amorphous In-Ga-Zn-O (In:Ga:Zn = 1:3:6), O atom (bonded to 2 Ga and 1 Zn at 1.86 to 1.96 Å), sample 8, generated by quenching, no defect introduced by HSE06 on r²SCAN geometries (remark: such values missed their lab check; a learned potential made the glass) → ¹⁷O quadrupole coupling C_Q (eQV_zz/h) 5.48 MHz
amorphous In-Ga-Zn oxide (In:Ga:Zn = 2:3:1), O atom (bonded to 3 Ga; 2.95 Å from the defect) at an O vacancy holding one H (charge +1; as H on metal; the missing O was bonded to 1 In and 2 Ga; nearest metals Ga at 1.8 Å, In at 2.2 Å, Ga at 2.5 Å, Ga at 3.4 Å and Ga at 3.8 Å) by LAK on r²SCAN geometries (remark: such values missed their lab check; a learned potential made the glass) → ¹⁷O quadrupole coupling C_Q (eQV_zz/h) 5.52 MHz
amorphous In-Ga-Zn oxide (In:Ga:Zn = 3:2:1), O atom (bonded to 2 In and 2 Zn; 3.01 Å from the defect) at interstitial H (charge -1; as a hydroxyl; nearest metals Ga at 2.5 Å, In at 2.6 Å, Zn at 2.6 Å, Zn at 3.0 Å and In at 3.1 Å) by LAK on r²SCAN geometries (remark: such values missed their lab check; a learned potential made the glass; it may ionize in a larger cell; metals trap two of the electrons, and in HSE06 such forms are almost never as stable as charge +1; includes a lasting rearrangement of the glass; the sign means little, as η is near 1) → ¹⁷O quadrupole coupling C_Q (eQV_zz/h) -2.20 MHz
amorphous In-Ga mixed oxide with a molar In-to-Ga ratio of 1:1, O atom (bonded to 1 In and 2 Ga; 2.48 Å from the defect) at an O vacancy holding one H (charge -1; as H on metal; the missing O was bonded to 2 In and 1 Ga; nearest metals Ga at 1.5 Å, In at 1.8 Å, In at 2.3 Å, Ga at 3.0 Å and Ga at 3.3 Å) by DFT-r2SCAN (remark: such values missed their lab check; a learned potential made the glass; it may ionize in a larger cell; metals trap two of the electrons, and in HSE06 such forms are almost never as stable as charge +1) → ¹⁷O quadrupole coupling C_Q (eQV_zz/h) 3.93 MHz, ηQ 0.42
amorphous In-Ga-Zn-O (In:Ga:Zn = 1:3:2), O atom (bonded to 1 In and 2 Ga; 2.79 Å from the defect) at an O vacancy holding one H (charge -1; as H on metal; the missing O was bonded to 2 Ga and 2 Zn; nearest metals Ga at 1.8 Å, Zn at 2.2 Å, Ga at 2.4 Å, Zn at 3.3 Å and Ga at 3.6 Å) by DFT-r2SCAN (remark: such values missed their lab check; a learned potential made the glass; metals trap two of the electrons, and in HSE06 such forms are almost never as stable as charge +1) → ¹⁷O quadrupole coupling C_Q (eQV_zz/h) 4.85 MHz, ηQ 0.66
amorphous In-Ga-Zn oxide (In:Ga:Zn = 10:1:1), O atom (bonded to 4 In; 3.40 Å from the defect) at interstitial H (charge -1; as H on metal; nearest metals In at 1.8 Å, In at 2.8 Å, Zn at 2.9 Å, Ga at 3.2 Å and In at 3.2 Å) by HSE06 on r²SCAN geometries (remark: such values missed their lab check; a learned potential made the glass; usually not the lowest form at this charge; includes a lasting rearrangement of the glass) → ¹⁷O quadrupole coupling C_Q (eQV_zz/h) -2.95 MHz
amorphous In-Zn oxide (In:Zn = 1:5), O atom (bonded to 1 In and 3 Zn; 3.59 Å from the defect) at an O vacancy holding one H (charge -1; as H on metal; the missing O was bonded to 2 In and 2 Zn; nearest metals Zn at 1.8 Å, Zn at 2.0 Å, In at 2.3 Å, In at 2.7 Å and Zn at 3.4 Å) by HSE06 on r²SCAN geometries (remark: such values missed their lab check; a learned potential made the glass; it may ionize in a larger cell; metals trap two of the electrons, and in HSE06 such forms are almost never as stable as charge +1) → ¹⁷O quadrupole coupling C_Q (eQV_zz/h) 2.76 MHz
amorphous In-Ga-Zn-O (In:Ga:Zn = 1:1:4), O atom (bonded to 1 Ga and 2 Zn; 2.90 Å from the defect) at an O vacancy with one H 3.6 Å away (charge -1; as H on metal; the missing O was bonded to 2 In and 2 Zn; the metals nearest to the vacant site are In at 1.8 Å, In at 2.1 Å, Zn at 2.3 Å, Zn at 2.4 Å and In at 3.5 Å) by DFT-r2SCAN (remark: such values missed their lab check; a learned potential made the glass; it may ionize in a larger cell; metals trap two of the electrons, and in HSE06 such forms are almost never as stable as charge +1) → ¹⁷O quadrupole coupling C_Q (eQV_zz/h) 4.80 MHz, ηQ 0.47
amorphous In-Ga-Zn-O (In:Ga:Zn = 1:1:2), O atom (bonded to 1 In, 1 Ga and 1 Zn; 3.65 Å from the defect) at an O vacancy (charge +2; the missing O was bonded to 1 Ga and 3 Zn; nearest metals Zn at 2.1 Å, Zn at 2.3 Å, Ga at 2.9 Å, Zn at 2.9 Å and Zn at 3.4 Å) by HSE06 on r²SCAN geometries (remark: such values missed their lab check; a learned potential made the glass) → ¹⁷O quadrupole coupling C_Q (eQV_zz/h) -5.01 MHz
amorphous In-Zn mixed oxide with a molar In-to-Zn ratio of 2:1, O atom (bonded to 2 In and 2 Zn; 2.84 Å from the defect) at an O vacancy holding one H (charge +1; as H on metal; the missing O was bonded to 3 In and 1 Zn; nearest metals In at 2.1 Å, Zn at 2.4 Å, In at 2.6 Å, In at 2.7 Å and In at 3.0 Å) by DFT-r2SCAN (remark: such values missed their lab check; a learned potential made the glass; includes a lasting rearrangement of the glass) → ¹⁷O quadrupole coupling C_Q (eQV_zz/h) -1.92 MHz, ηQ 0.73
amorphous In-Ga-Zn-O (In:Ga:Zn = 2:1:1), O atom (bonded to 1 In and 2 Ga; 3.07 Å from the defect) at interstitial H (charge +1; as a hydroxyl; nearest metals Ga at 2.3 Å, In at 2.6 Å, In at 2.8 Å, Ga at 3.1 Å and In at 3.2 Å) by HSE06 on r²SCAN geometries (remark: such values missed their lab check; a learned potential made the glass; includes a lasting rearrangement of the glass) → ¹⁷O quadrupole coupling C_Q (eQV_zz/h) 6.02 MHz
amorphous In-Ga-Zn-O (In:Ga:Zn = 1:2:1), O atom (bonded to 1 In and 2 Ga; 2.89 Å from the defect) at an O vacancy holding one H (charge -1; as H on metal; the missing O was bonded to 2 In and 1 Ga; nearest metals Zn at 1.6 Å, Ga at 1.7 Å, In at 2.3 Å, In at 2.5 Å and In at 3.7 Å) by DFT-r2SCAN (remark: such values missed their lab check; a learned potential made the glass; metals trap two of the electrons, and in HSE06 such forms are almost never as stable as charge +1) → ¹⁷O quadrupole coupling C_Q (eQV_zz/h) 5.84 MHz, ηQ 0.73
amorphous In-Zn oxide (In:Zn = 5:1), O atom (bonded to 4 In; 2.97 Å from the defect) at an O vacancy holding one H (charge +1; as H on metal; the missing O was bonded to 3 In; nearest metals In at 1.9 Å, In at 2.0 Å, In at 2.1 Å, In at 3.6 Å and In at 3.7 Å) by LAK on r²SCAN geometries (remark: such values missed their lab check; a learned potential made the glass) → ¹⁷O quadrupole coupling C_Q (eQV_zz/h) 2.45 MHz
amorphous In-Ga-Zn-O (In:Ga:Zn = 5:1:6), O atom (bonded to 2 In and 1 Zn at 1.92 to 2.07 Å), sample 5, generated by quenching, no defect introduced by HSE06 on r²SCAN geometries (remark: such values missed their lab check; a learned potential made the glass) → ¹⁷O quadrupole coupling C_Q (eQV_zz/h) 3.90 MHz
amorphous Ga-Zn mixed oxide with a molar Ga-to-Zn ratio of 2:1, O atom (bonded to 2 Ga and 2 Zn; to 1 Ga and 2 Zn without the defect; 3.72 Å from the defect) at interstitial H (charge +1; as a hydroxyl; nearest metals Ga at 2.3 Å, Zn at 2.4 Å, Ga at 2.5 Å, Ga at 2.5 Å and Zn at 2.6 Å) by HSE06 on r²SCAN geometries (remark: such values missed their lab check; a learned potential made the glass) → ¹⁷O quadrupole coupling C_Q (eQV_zz/h) -3.58 MHz
amorphous In-Ga mixed oxide with a molar In-to-Ga ratio of 1:5, O atom (bonded to 1 In and 2 Ga; 2.43 Å from the defect) at an O vacancy (charge +2; the missing O was bonded to 3 Ga; nearest metals Ga at 1.7 Å, Ga at 2.1 Å, Ga at 2.2 Å, Ga at 2.5 Å and Ga at 3.3 Å) by HSE06 on r²SCAN geometries (remark: such values missed their lab check; a learned potential made the glass) → ¹⁷O quadrupole coupling C_Q (eQV_zz/h) 4.34 MHz
amorphous In-Ga-Zn-O (In:Ga:Zn = 5:1:3), O atom (bonded to 1 Ga and 3 Zn; 3.07 Å from the defect) at an O vacancy holding one H (charge -1; as H on metal; the missing O was bonded to 1 In, 1 Ga and 1 Zn; nearest metals Zn at 1.5 Å, In at 2.1 Å, Ga at 2.5 Å, Zn at 3.3 Å and Zn at 3.4 Å) by LAK on r²SCAN geometries (remark: such values missed their lab check; a learned potential made the glass; it may ionize in a larger cell; metals trap two of the electrons, and in HSE06 such forms are almost never as stable as charge +1) → ¹⁷O quadrupole coupling C_Q (eQV_zz/h) 2.64 MHz
amorphous Ga-Zn mixed oxide with a molar Ga-to-Zn ratio of 1:2, O atom (bonded to 2 Ga and 2 Zn at 1.87 to 2.13 Å), sample 4, generated by quenching, no defect introduced by DFT-r2SCAN (remark: such values missed their lab check; a learned potential made the glass) → ¹⁷O quadrupole coupling C_Q (eQV_zz/h) -1.41 MHz, ηQ 0.48
amorphous Ga-Zn mixed oxide with a molar Ga-to-Zn ratio of 1:5, O atom (bonded to 1 Ga and 2 Zn; 2.69 Å from the defect) at an O vacancy (charge 0; the missing O was bonded to 2 Ga and 1 Zn; nearest metals Ga at 1.3 Å, Ga at 1.5 Å, Zn at 2.6 Å, Zn at 3.1 Å and Zn at 3.1 Å) by LAK on r²SCAN geometries (remark: such values missed their lab check; a learned potential made the glass) → ¹⁷O quadrupole coupling C_Q (eQV_zz/h) 4.51 MHz
amorphous In-Ga-Zn-O (In:Ga:Zn = 2:1:3), O atom (neighbours Zn at 2.04 Å (which has 4 O), In at 2.19 Å (5 O), In at 2.22 Å (5 O), Zn at 2.27 Å (4 O); 3.88 Å from the defect) at interstitial H (charge -1; as H on metal; nearest metals In at 1.9 Å, In at 2.0 Å, In at 3.0 Å, Zn at 3.5 Å and Zn at 3.6 Å) by DFT-r2SCAN (remark: such values missed their lab check; a learned potential made the glass; usually not the lowest form at this charge; includes a lasting rearrangement of the glass) → ¹⁷O quadrupole coupling C_Q (eQV_zz/h) 2.98 MHz, ηQ 0.70
amorphous In-Ga-Zn-O (In:Ga:Zn = 3:1:1), O atom (bonded to 2 In and 1 Ga; 2.73 Å from the defect) at interstitial H (charge -1; as a hydroxyl; nearest metals Zn at 2.5 Å, Ga at 2.7 Å, In at 2.7 Å, Zn at 2.7 Å and In at 2.9 Å) by DFT-r2SCAN (remark: such values missed their lab check; a learned potential made the glass; it may ionize in a larger cell; metals trap two of the electrons, and in HSE06 such forms are almost never as stable as charge +1) → ¹⁷O quadrupole coupling C_Q (eQV_zz/h) 1.94 MHz, ηQ 0.85
amorphous In-Ga-Zn oxide (In:Ga:Zn = 4:1:1), O atom (bonded to 1 In and 2 Ga; 2.88 Å from the defect) at an O vacancy (charge 0; the missing O was bonded to 2 In and 1 Ga; nearest metals Ga at 1.6 Å, In at 1.8 Å, In at 2.5 Å, In at 3.3 Å and In at 3.5 Å) by HSE06 on r²SCAN geometries (remark: such values missed their lab check; a learned potential made the glass) → ¹⁷O quadrupole coupling C_Q (eQV_zz/h) 5.10 MHz
amorphous Ga-Zn mixed oxide with a molar Ga-to-Zn ratio of 1:1, O atom (bonded to 2 Ga and 2 Zn at 1.85 to 2.21 Å), sample 7, generated by quenching, no defect introduced by DFT-r2SCAN (remark: such values missed their lab check; a learned potential made the glass) → ¹⁷O quadrupole coupling C_Q (eQV_zz/h) 3.77 MHz, ηQ 0.16
amorphous In-Ga-Zn oxide (In:Ga:Zn = 1:4:1), O atom (bonded to 3 Ga; 3.88 Å from the defect) at an O vacancy holding two H (charge +2; as one H on metal and a hydroxyl; the missing O was bonded to 2 Ga and 1 Zn; nearest metals Ga at 1.8 Å, Ga at 1.9 Å, Zn at 2.6 Å, Ga at 2.9 Å and Ga at 3.7 Å) by DFT-r2SCAN (remark: such values missed their lab check; a learned potential made the glass) → ¹⁷O quadrupole coupling C_Q (eQV_zz/h) 6.05 MHz, ηQ 0.21